Simulation summary

When TiZnSn6 (Fm-3m) is calculated with DFT-r2SCAN, the formation energy is 0.21 eV/atom.